Calculated properties

## SiC (silicon carbide) [P6₃mc, no. 186], substitutional Cr on the Si site at the Si-core vacancy-type Frank partial, 4H, 1/4[0001] Burgers vector, ⟨11-20⟩ line, (0001) fault, lowest core configuration found, one defect per 12.3 Å of dislocation line
HSE06 on r²SCAN geometries results
remark: the same calculation in r2SCAN missed its lab check in Si
binding energy to the dislocation (positive = attractive) for a mid-gap Fermi level, charge state -1 at the core and 0 in the bulk: 1.35 eV
E_b to the dislocation (q = 0, E_b > 0 attractive): 1.19 eV
E_b to the dislocation (q = -1, E_b > 0 attractive): 2.15 eV

## Si (silicon) [Fd3̄m, no. 227], Na interstitial at the 30° Shockley partial dislocation, Burgers vector 1/6⟨112⟩, line along ⟨110⟩, glide plane (111), core structure: glide set, with its core atoms paired along the line, one defect per 15.4 Å of line
HSE06 on r²SCAN geometries results
remark: the same calculation in r2SCAN missed its lab check
E_b to the dislocation (q = +1, E_b > 0 attractive): 1.74 eV

## GaAs (gallium arsenide) [F4̄3m, no. 216], Mn replacing Ga at a full screw dislocation, Burgers vector 1/2⟨110⟩, line along ⟨110⟩, core structure: glide set, reconstructed with a double period, one defect per 16.0 Å of line
HSE06 on r²SCAN geometries results
remark: the same calculation in r2SCAN missed its lab check in Si
E_b to the dislocation (q = -1, E_b > 0 attractive): 0.52 eV
E_b to the dislocation (q = 0, E_b > 0 attractive): 0.75 eV

## InP (indium phosphide) [F4̄3m, no. 216], silicon on the phosphorus sublattice at the In-core 30° Shockley partial dislocation, Burgers vector 1/6⟨112⟩, line along ⟨110⟩, glide plane (111), core structure: glide set, with its core atoms paired along the line, one defect per 16.7 Å of line
r²SCAN results
remark: this method missed its lab check in Si
E_b to the dislocation (q = 0, E_b > 0 attractive): 0.75 eV